Calculated properties

Calculations on the reaction Al(N(CH3)2)(CH3)2* → Al(CH3)2* + N(CH3)2* on Mo(110) with harmonic transition-state theory on rev-vdW-DF2 (remark: this method missed its lab check on barriers) yield a log₁₀ of the forward rate constant k_f (s⁻¹) at 200 °C of 8.1, a log₁₀ of the forward rate constant k_f (s⁻¹) at 300 °C of 8.9, a log₁₀ of the forward rate constant k_f (s⁻¹) at 400 °C of 9.4, a lg(k_rev/s⁻¹) at 300 °C, site-normalised, unit coverages of 7.4 and a common logarithm of the reaction probability per molecule striking the surface from the gas at 300 °C of 0.0.
With harmonic transition-state theory on r2SCAN+rVV10//rev-vdW-DF2, we obtain for decomposition of adsorbed C2H5 to adsorbed CH3 and adsorbed CH2 on the Ru(10-11) surface (remark: the same calculation in rev-vdW-DF2 missed its lab check on barriers) a log₁₀ of the forward rate constant k_f (s⁻¹) at 200 °C of 3.3, a log₁₀ of the forward rate constant k_f (s⁻¹) at 300 °C of 5.1, a log₁₀ of the forward rate constant k_f (s⁻¹) at 400 °C of 6.3 and a lg(k_rev/s⁻¹) at 300 °C, site-normalised, unit coverages of -1.7.